orthorhombic Ge1 O6 Si2 (space group #21) | PBE+D3 (remark: doubtful: it includes the strain energy of another functional's geometry) | ΔH_mix relative to SiO2 (P6222) and GeO2 (P6222) 3.740 meV atom⁻¹